Computed values

* Ta₂MoSi₂C₅ (P3m1, trigonal): PET-OMat-S (machine-learned potential) ΔEf 0.11 eV per atom
* ZnPbTe₂ (P4/mmm, tetragonal): WC volume 28.5 Å³ per atom
* Ag₃Cu₂NiIn₂ (R3m, rhombohedral), at 5 GPa: r2SCAN volume 15.4 Å³ per atom
* NiAu₂Sn₄ (R3̄m, rhombohedral): PBEsol (remark: without LO-TO splitting) highest phonon wavenumber at q = 0 (without LO–TO splitting) 227 cm⁻¹